Simulation summary

r²SCAN run on Ru2Al3 in I4/mmm, free-standing 0.75 nm diameter [100] nanowire, 10 atoms per repeat, as Al6Ru4 (remark: magnetic here, unlike the bulk, perhaps spuriously) finished: mean relative bond-length change Δd/d0 on relaxing the ideal bulk-truncated structure = -1.9 %, largest center-to-center distance between atoms across the nanowire = 6.4 Å
r²SCAN run on titanium disilicide (TiSi₂) in Cmcm, free-standing 0.78 nm diameter [100] nanowire, 12 atoms per repeat, as Ti4Si8 (remark: magnetic here, unlike the bulk, perhaps spuriously) finished: mean relative bond-length change Δd/d0 on relaxing the ideal bulk-truncated structure = -1.5 %, largest center-to-center distance between atoms across the nanowire = 7.5 Å